{"compound": "Ca3Zn2In4", "space_group": "C2/m", "method": "DFT (r2SCAN)", "Bader partial charge averaged over Ca sites [e]": 1.36, "Bader partial charge averaged over Zn sites [e]": -0.52, "Bader partial charge averaged over In sites [e]": -0.75}
{"compound": "In3UI2Br6", "space_group": "C2/m, no. 12", "method": "r2SCAN+U", "In–I nearest-neighbor distance [angstrom]": 2.81, "In–Br nearest-neighbor distance [angstrom]": 2.86, "U–Br nearest-neighbor distance [angstrom]": 2.87}
{"compound": "Mn3SnO8", "space_group": "P6_3mc, no. 186", "method": "r2SCAN+U", "formation energy relative to the convex hull [meV/atom]": 65, "crystal density [g/cm³]": 5.19, "ΔH_f (incl. SOC) [eV per atom]": -1.805}
{"compound": "MgHgSe2", "space_group": "P3m1", "method": "r2SCAN+rVV10", "electron effective mass in the ab plane [mₑ]": 0.10, "electron effective mass along c [mₑ]": 0.083}